Calculated properties

Formula  Space group  System  Method  Remark  Result
ordered Ga<sub>0.875</sub>Al<sub>0.125</sub>As  F-43m, cubic  Ru interstitial (Ru<sub>i</sub>), alloy with ordered site occupancies  DD-RSH-CAM  a lower state may be missing; this method missed its lab check on levels  emission FWHM at 300 K for electron capture in charge state +1 0.22 eV
ordered Mg<sub>0.125</sub>Zn<sub>0.875</sub>Se  F-43m, cubic  Se-site Sb (SbSe), site 16e of an ordered alloy, 4 Zn neighbours, ⟨d⟩ = 2.47 Å  HSE06  not checked against measurements  emission FWHM at 300 K for electron capture in charge state 0 0.37 eV